Calculated properties

Task: estimate the HSE06 on r²SCAN+rVV10 geometries result for 4-layer WS$_{2}$ with AbA BcB CaC BcB stacking (sites labeled bottom to top, uppercase for anions and lowercase for cations) (remark: not checked against measurements).
Answer: contribution of layer 1 from the bottom to the conduction band minimum 100 %, contribution of layer 2 from the bottom to the conduction band minimum 0.00 %, contribution of layer 3 from the bottom to the conduction band minimum 0.00 % and contribution of layer 4 from the bottom to the conduction band minimum 0.00 %

Task: estimate the r²SCAN+rVV10 result for a 4-layer stack of H-MoTe2 in AbA BcB AbA BaB stacking (sites labeled bottom to top, uppercase for anions and lowercase for cations) (remark: not checked against measurements).
Answer: contribution of layer 1 from the bottom to the conduction band minimum 9 %, contribution of layer 2 from the bottom to the conduction band minimum 22 %, contribution of layer 3 from the bottom to the conduction band minimum 44 % and contribution of layer 4 from the bottom to the conduction band minimum 24 %

Task: estimate the r²SCAN+rVV10 result for a 4-layer MoS$_{2}$ slab with the stacking sequence AbA BcB CbC AcA (sites labeled bottom to top, uppercase for anions and lowercase for cations) (remark: not checked against measurements).
Answer: contribution of layer 1 from the bottom to the conduction band minimum 50 %, contribution of layer 2 from the bottom to the conduction band minimum 0.00 %, contribution of layer 3 from the bottom to the conduction band minimum 0.00 % and contribution of layer 4 from the bottom to the conduction band minimum 50 %

Q: What does HSE06 on r²SCAN+rVV10 geometries give for 4L MoSe$_{2}$ with the stacking sequence AbA/BcB/CaC/AcA (sites labeled bottom to top, uppercase for anions and lowercase for cations) (remark: not checked against measurements)?
A: The contribution of layer 1 from the bottom to the conduction band minimum is 23 %, the contribution of layer 2 from the bottom to the conduction band minimum is 39 %, the contribution of layer 3 from the bottom to the conduction band minimum is 28 % and the contribution of layer 4 from the bottom to the conduction band minimum is 11 %.